First-principles data

ωB97M-V/SMD//B3LYP-D4 with 12 explicit outer waters and a learned potential's vibrations run on the aqueous conversion of [Bi(C3H4N2)(OH)(H2O)5]²⁺ (pentagonal bipyramidal, singlet, ligand bound by 1 ring N, protonated at ring N) to [Bi(C3H4N2)(OH)(H2O)4]²⁺ (pentagonal pyramidal, singlet, ligand bound by 1 ring N, protonated at ring N), balanced by liquid water; ligand, in any protonation state: imidazole (remark: not checked against measurements; unsure by about 10 kJ/mol) finished: standard Gibbs energy change (ΔG°, 25 °C) = 1.0 kJ/mol
PBE0-D3(BJ)/SMD//B3LYP-D4 with no outer waters run on aqueous conversion of [Cu(CH4N2S)(H2O)3]⁺ (distorted tetrahedral, singlet, ligand bound by 1 S) to [Cu(CH4N2S)(H2O)2]⁺ (T-shaped, singlet, ligand bound by 1 S), balanced by liquid water; ligand, in any protonation state: thiourea (remark: not checked against measurements) finished: standard Gibbs energy change (ΔG°, 25 °C) = -7.6 kJ/mol
ωB97M-V/SMD//B3LYP-D4 with no outer waters run on aqueous conversion of [Fe(CN)4(H2O)2]⁻ (octahedral, doublet, ligand bound by 4 C) to [Fe(CN)4(H2O)2]⁻ (octahedral, sextet, ligand bound by 4 C), ligand, in any protonation state: cyanide (remark: not checked against measurements) finished: standard Gibbs energy change (ΔG°, 25 °C) = 60.4 kJ/mol
ωB97M-V/SMD//B3LYP-D4 with no outer waters run on aqueous conversion of [Cu(C2H8N2)(H2O)]⁺ (distorted trigonal planar, singlet, ligand bound by 2 amine N) to [Cu(C2H8N2)(H2O)2]⁺ (tetrahedral, singlet, ligand bound by 2 amine N), balanced by liquid water; ligand, in any protonation state: ethylenediamine (remark: not checked against measurements) finished: standard Gibbs energy change (ΔG°, 25 °C) = 9.8 kJ/mol
r2SCAN-D4/SMD//B3LYP-D4 with no outer waters run on aqueous conversion of [Al(C4H3O6)(H2O)3] (octahedral, singlet, ligand bound by 1 alcohol O and 2 carboxyl O, protonated at alcohol O) to [Al(C4H4O6)(OH)(H2O)3] (octahedral, singlet, ligand bound by 1 alcohol O and 1 carboxyl O, protonated at alcohol O and carboxyl O), balanced by liquid water; ligand, in any protonation state: L-tartrate (remark: not checked against measurements) finished: standard Gibbs energy change (ΔG°, 25 °C) = 18.6 kJ/mol
LC-ωPBE-D3(BJ)/SMD//B3LYP-D4 with no outer waters run on the aqueous conversion of [Ti(C5H7O2)(OH)(H2O)3]²⁺ (octahedral, singlet, ligand bound by 2 carbonyl O) to [TiO(C5H8O2)(H2O)3]²⁺ (octahedral, singlet, ligand bound by 2 carbonyl O, protonated at C), balanced by liquid water; ligand, in any protonation state: acetylacetonate (remark: not checked against measurements) finished: standard Gibbs energy change (ΔG°, 25 °C) = -5.5 kJ/mol
PBE0-D3(BJ)/SMD//B3LYP-D4 with no outer waters run on aqueous conversion of [TiOCl(H2O)4]⁺ (distorted octahedral, singlet) to [TiOCl(H2O)3]⁺ (trigonal bipyramidal, singlet), balanced by liquid water (remark: not checked against measurements) finished: standard Gibbs energy change (ΔG°, 25 °C) = 11.6 kJ/mol
r2SCAN-D4/SMD//B3LYP-D4 with no outer waters run on the aqueous conversion of [Sn(OH)(H2O)3]⁺ (distorted seesaw, singlet) to [Sn(OH)(H2O)4]⁺ (square pyramidal, singlet), balanced by liquid water (remark: not checked against measurements) finished: standard Gibbs energy change (ΔG°, 25 °C) = 9.1 kJ/mol
ωB97M-V/SMD//B3LYP-D4 with no outer waters run on aqueous conversion of [In(C2H8N2)(H2O)4]³⁺ (octahedral, singlet, ligand bound by 2 amine N) to [In(C2H9N2)(OH)(H2O)4]³⁺ (octahedral, singlet, ligand bound by 1 amine N, protonated at amine N), balanced by liquid water; ligand, in any protonation state: ethylenediamine (remark: not checked against measurements) finished: standard Gibbs energy change (ΔG°, 25 °C) = 15.2 kJ/mol
r2SCAN-D4/SMD//B3LYP-D4 with no outer waters run on aqueous conversion of [MoCl(OH)5]²⁻ (octahedral, triplet) to [MoOCl(OH)3]²⁻ (trigonal bipyramidal, singlet), balanced by liquid water (remark: not checked against measurements) finished: standard Gibbs energy change (ΔG°, 25 °C) = 34.0 kJ/mol
r2SCAN-D4/SMD//B3LYP-D4 with no outer waters run on aqueous conversion of [RuOF4(H2O)] (octahedral, triplet) to [RuOF4(H2O)] (octahedral, singlet) (remark: not checked against measurements) finished: standard Gibbs energy change (ΔG°, 25 °C) = 17.4 kJ/mol
PBE0-D3(BJ)/SMD//B3LYP-D4 with no outer waters run on aqueous conversion of [Cu(OH)3(H2O)] (square planar, singlet) to [CuO(OH)(H2O)3] (square pyramidal, triplet), balanced by liquid water (remark: not checked against measurements) finished: standard Gibbs energy change (ΔG°, 25 °C) = 39.7 kJ/mol